DFT results

tin on the gallium site near the interface of a-Al2O3 on a-InGa3Zn2O8, in the amorphous InGa3Zn2O8, 0.7 Å away from interface 1 | r2SCAN (remark: one site in one model; a metastable level in HSE06; the glass itself may hold the carrier; includes a wider rearrangement of the stack; the same calculation in HSE06 missed its lab check) | (0/-1) charge transition level above the VBM of amorphous InGa3Zn2O8: 1.43 eV
interstitial H near the interface of amorphous HfO2 on amorphous InGa3Zn2O8, 0.9 Å into the amorphous InGa3Zn2O8 from interface 2, bonded to 1 O at charge +1, bonded to 1 Hf + 2 Zn at charge -1 | HSE06 (remark: one site in one model; one charge is only metastable; the glass itself may hold the carrier; this method missed its lab check) | (+1/-1) charge transition level above the VBM of amorphous InGa3Zn2O8: 3.53 eV | (+1/-1) charge transition level below the CBM of amorphous InGa3Zn2O8: -0.67 eV | (+1/-1) charge transition level above the VBM of amorphous HfO2: 3.44 eV | (+1/-1) charge transition level below the CBM of amorphous HfO2: 2.11 eV